Calculated properties

PBEsol ΔSCF on r²SCAN+rVV10 geometries run on Si3N4(10-10) (β phase, NH2: 4.5 nm⁻², NH: 4.5 nm⁻²), surface N atom (bonded to 2 H and Si, and to B of the adsorbate; donating 2 H bonds to N; 0.1 Å above the adsorbate-free surface's top heavy atom) beside intact adsorbed BCl3, surface coverage 0.76 nm⁻² (remark: its lab check passed, but had no case like this) finished: core-level N 1s binding energy (from the vacuum level of the adsorbate-free surface, calibrated to one measured line) = 403.75 eV, core-level N 1s binding-energy shift (relative to the substrate's own line) = 2.28 eV
PBEsol ΔSCF on r²SCAN+rVV10 geometries run on aminated monoclinic HfO2(001), with 3.8 bridging NH2 and 3.8 bridging OH per nm², N atom (bonded to 2 C and Hf, and to Hf of the surface) of intact adsorbed Hf(NMe2)4, coverage 0.95 per nm² (remark: its lab check passed, but had no case like this; the surface is metastable, as it has a lower form; at best metastable, as a reacted form is lower) finished: core-level N 1s binding energy (from the vacuum level of the adsorbate-free surface, calibrated to one measured line) = 401.97 eV
PBEsol ΔSCF on r²SCAN+rVV10 geometries run on pristine tungsten (110) substrate, N atom (in C4H12N2Ti; bonded to 2 C and Ti) of the adsorbed product of the step Ti(NMe2)3* → Ti(NMe2)2* + NMe2* (earlier: Ti(NMe2)4 dissociates at its bond to NMe2), surface coverage 0.88 nm⁻² (remark: its lab check passed, but had no case like this; the product may have lower forms; the hole is probably overscreened in this small cell) finished: core-level N 1s binding energy (from the Fermi level, calibrated to one measured line) = 397.93 eV
PBEsol ΔSCF on r²SCAN+rVV10 geometries run on α-cristobalite SiO2(101) with 4.9 single silanols per nm², N atom (in C8H19MoN2S; bonded to C and Mo; one of 2 alike) of the adsorbed product of the step O-Mo(NtBu)2(NMe2)* + H2S → O-Mo(NtBu)2(SH)* + HNMe2 (earlier: Mo(NtBu)2(NMe2)2 binds at O-H and loses NMe2 as HNMe2), coverage 0.61 per nm² (remark: its lab check passed, but had no case like this; the product may have lower forms) finished: core-level N 1s binding energy (from the vacuum level of the adsorbate-free surface, calibrated to one measured line) = 403.13 eV